Q: What does HSEsol give for hafnium-site palladium (PdHf) in rock-salt hafnium monocarbide (space group Fm3̄m, no. 225) (Pd doping level: 12.5%)?
A: The DOS near EF (about ±0.4 eV) is 0.082 states/eV per atom.

Task: estimate the rSCAN result for a neutral missing rhodium atom (VRh) in ScRhGa₅ (space group P4/mmm, no. 123) (simulation box of 28 atoms).
Answer: DOS near EF (about ±0.4 eV) 0.324 states/eV per atom